DFT results

We ran r2SCAN+U on NdFeO3 (space group Pnma) (remark: 4f levels left out) and found that its computed band-gap energy is 2.69 eV. Experiment gives NdFeO3 (Pnma) an optical gap of 2.06 eV (orthorhombic). We ran r2SCAN+U+rVV10 on VI3 (space group P63/mcm) and found that its computed band-gap energy is 0.49 eV. Experiment gives VI3 (phase not stated) a band gap of 0.7 eV (bulk). We ran HSE06 on Rb8Sr6Lu6SnTe7O42 (space group R-3) and found that its computed band-gap energy is 3.25 eV. We ran r2SCAN+rVV10 on MnMgTe2 (space group P3m1) and found that its computed band-gap energy is 1.76 eV.